Simulation summary

Q: What does r²SCAN give for Ga6AlIn5As3Sb9 (Cm, monoclinic)?
A: The mixing energy relative to Ga2Al2AsSb3 and Ga2In2AsSb3 in the R3m structure is -2.438 meV atom⁻¹.